Computed values

PBE run on rock-salt AgCl (001) surface (No. 225), thickness t = 11.2 Å finished: electron affinity = 4.51 eV; vs observed: AgCl (Fm-3m): electron affinity = 3 eV